| Crystal | Space group | System | Theory | Result |
|---|---|---|---|---|
| AgNi<sub>2</sub>Sn | Fm-3m | - | SCAN | ΔE<sub>f</sub> 0.00 eV per atom |
| Al<sub>2</sub>PAs | P3m1 | under biaxial strain of -2.4% in the (11-20) plane | GGA-PBEsol | volume per atom 21.0 A^3/atom |
| Ga<sub>2</sub>Ge | I4/mcm | - | MACE-MPA-0 (machine-learned potential) | ΔE<sub>f</sub> 0.10 eV per atom |
| MgTiB4 | Pmmm | - | LDA | bulk modulus K 215 GPa |